With HSE06 hybrid DFT, we obtain for Ni2Nb (space group #63) (ε_biax = +1.6% in the (001) plane, all other strains zero) (remark: doubtful) a wavenumber of the lowest-lying optical phonon at the Brillouin zone centre (negative if imaginary) of 22.51 cm^-1. With MACE-MPA-0 (machine-learned potential), we obtain for CuRbCs4O2S (space group #123) a wavenumber of the lowest-lying optical phonon at the Brillouin zone centre (negative if imaginary) of 18.30 cm^-1. Calculations on anti-CdI2-type Ti2O (uniaxial strain ∥ [1-100]: +1%) with HSE06 hybrid DFT yield a wavenumber of the lowest-lying optical phonon at the Brillouin zone centre (negative if imaginary) of 178.6 cm^-1. Calculations on AlInCuLiTe4 (space group #82) (uniaxial strain ∥ [110]: +2%) with r2SCAN meta-GGA yield a wavenumber of the lowest-lying optical phonon at the Brillouin zone centre (negative if imaginary) of 52.04 cm^-1, an average ε_∞ of 7.737 and a n_avg (long-wavelength limit, mean over directions) of 2.781. With DFT (PBEsol), we obtain for Mo5W3 (space group #5) a wavenumber of the lowest-lying optical phonon at the Brillouin zone centre (negative if imaginary) of 130.1 cm^-1, a λ of 0.356 and an electron mean free path λ (300 K) of 14.19 nm. Calculations on Co2C (space group #58) (uniaxial strain ∥ [100]: +1.2%) with HSE06 hybrid DFT yield a wavenumber of the lowest-lying optical phonon at the Brillouin zone centre (negative if imaginary) of 136.1 cm^-1. With PET-MAD-S 1.6 (machine-learned potential), we obtain for ScLaO3 (space group #187) (keeping the LaYO3 lattice) a wavenumber of the lowest-lying optical phonon at the Brillouin zone centre (negative if imaginary) of -127.3 cm^-1. With HSE12, we obtain for In4Ni3Co (space group #229) a wavenumber of the lowest-lying optical phonon at the Brillouin zone centre (negative if imaginary) of 78.47 cm^-1. Calculations on Zr2Ag3 (space group P4/nmm) (+2% biaxial strain in the (100) plane) with DFT (PBEsol) yield a wavenumber of the lowest-lying optical phonon at the Brillouin zone centre (negative if imaginary) of 54.73 cm^-1. With rev-vdW-DF2, we obtain for Pd2ZrSr (space group #123) (ε_biax = -1.5% in the (001) plane, all other strains zero) a wavenumber of the lowest-lying optical phonon at the Brillouin zone centre (negative if imaginary) of 72.03 cm^-1. Calculations on PbCdF6 (space group #148) (ε_biax = +3% in the (0001) plane, all other strains zero) with DFT (PBEsol) yield a wavenumber of the lowest-lying optical phonon at the Brillouin zone centre (negative if imaginary) of 76.66 cm^-1. With r2SCAN+D3(BJ), we obtain for BaMgBiF (space group P4/nmm) a wavenumber of the lowest-lying optical phonon at the Brillouin zone centre (negative if imaginary) of 61.40 cm^-1, an average ε_∞ of 7.140 and a n_avg (long-wavelength limit, mean over directions) of 2.672. With DFT (PBEsol), we obtain for Zn3CdS3Te (space group #156) (pressure: 2 GPa) a wavenumber of the lowest-lying optical phonon at the Brillouin zone centre (negative if imaginary) of 35.15 cm^-1. Calculations on HfMnF6 (space group #148) with DFT (PBEsol) yield a wavenumber of the lowest-lying optical phonon at the Brillouin zone centre (negative if imaginary) of 19.71 cm^-1. With DFT (PBEsol), we obtain for inverse perovskite InTi3N (uniaxial strain ∥ [001]: +4.5%) a wavenumber of the lowest-lying optical phonon at the Brillouin zone centre (negative if imaginary) of 164.2 cm^-1. With DFT (PBEsol), we obtain for GaIn4AsSb4 (space group #44) a wavenumber of the lowest-lying optical phonon at the Brillouin zone centre (negative if imaginary) of 32.86 cm^-1, a lattice thermal conductivity (κ_xx + κ_yy + κ_zz)/3 at 300 K of 8.286 W m-1 K-1 and a κ_l,avg (300 K, no isotope scattering) of 8.324 W m-1 K-1.